Simulation summary

r²SCAN with HSE06 band edges predicts that a Bi dopant on an Al site in GaAl7N8 (#8) (ordered alloy, Wyckoff position 4b coordinated by 4 N atoms at 1.89 Å on average, in the growth limit that minimizes the defect formation energy, with Bi and Al chemical potentials of 0 and -2.23 eV referenced to the pure elements) (remark: not checked against measurements) has a formation energy E_f of the defect with charge +2 for a Fermi level at the top of the valence band of 1.13 eV, a formation energy E_f of the defect with charge +1 for a Fermi level at the top of the valence band of 2.89 eV, a formation energy E_f of the defect with charge 0 for a Fermi level at the top of the valence band of 5.47 eV, a formation energy E_f of the defect with charge -1 for a Fermi level at the top of the valence band of 10.31 eV, a formation energy E_f of the defect with charge -2 for a Fermi level at the top of the valence band of 15.44 eV and a formation energy with the Fermi level at midgap of 5.47 eV. r²SCAN+rVV10 with HSE06 band edges predicts that an Au-for-Cd substitution (Au_Cd) in ordered Mg₀.₇₅Cd₀.₂₅Te (P4̄3m) (ordered alloy, Δμ_Au = 0 eV and Δμ_Cd = 0 eV relative to the elemental phases) (remark: not checked against measurements) has a formation energy E_f of the defect with charge -1 for a Fermi level at the top of the valence band of 3.13 eV and a formation energy with the Fermi level at midgap of 1.75 eV.